Calculated properties

formula	symmetry	theory	result
Ag2CdSiSe3S	Cm	r2SCAN+rVV10	first-order pressure coefficient of the electronic gap 56.4 meV/GPa; calculated volume deformation potential of the band gap aV -3.08 eV; bulk modulus B 54.6 GPa
NiMn2Ti3(PO4)6	R3	r2SCAN+U	first-order pressure coefficient of the electronic gap -25.7 meV/GPa; calculated volume deformation potential of the band gap aV 3.36 eV; calculated slope of the minimum direct gap vs. ln(V/V0) 3.38 eV; volume dependence of the magnetic moment, ∂ln m/∂ln V 0.00; bulk modulus B 131 GPa
ScHSe	P-6m2	r2SCAN	first-order pressure coefficient of the electronic gap -5.9 meV/GPa; calculated volume deformation potential of the band gap aV 0.58 eV; calculated slope of the minimum direct gap vs. ln(V/V0) 0.58 eV; bulk modulus B 98.6 GPa
Cu6GeMoS8	F-43m	r2SCAN	first-order pressure coefficient of the electronic gap -1.7 meV/GPa; calculated volume deformation potential of the band gap aV 0.15 eV; bulk modulus B 86.1 GPa
MgB12C2	Imma	r2SCAN	first-order pressure coefficient of the electronic gap -3.8 meV/GPa; calculated volume deformation potential of the band gap aV 0.89 eV; calculated slope of the minimum direct gap vs. ln(V/V0) -0.08 eV; bulk modulus B 234 GPa
CeO(SeO4)	C2/c	r2SCAN	first-order pressure coefficient of the electronic gap -0.5 meV/GPa; calculated volume deformation potential of the band gap aV 0.01 eV; calculated slope of the minimum direct gap vs. ln(V/V0) -0.05 eV; bulk modulus B 11.2 GPa
Cs3As5O9	P31m	r2SCAN	first-order pressure coefficient of the electronic gap -33.4 meV/GPa; calculated volume deformation potential of the band gap aV 0.55 eV; calculated slope of the minimum direct gap vs. ln(V/V0) 0.52 eV; bulk modulus B 16.6 GPa
wurtz-stannite AgCd2GaSe4	Pmn2_1	r2SCAN+rVV10	first-order pressure coefficient of the electronic gap 41.0 meV/GPa; calculated volume deformation potential of the band gap aV -2.31 eV; calculated slope of the minimum direct gap vs. ln(V/V0) -2.31 eV; bulk modulus B 56.4 GPa